DFT results

CsSnIBr2 (P4/mmm)
functional: rSCAN
formation energy per atom: -1.33 eV atom⁻¹

ordered Sc0.5Al0.25In0.25N (P2/m)
functional: DFT-LDA
remark: doubtful: it includes the strain energy of another functional's geometry
formation energy per atom: -1.68 eV atom⁻¹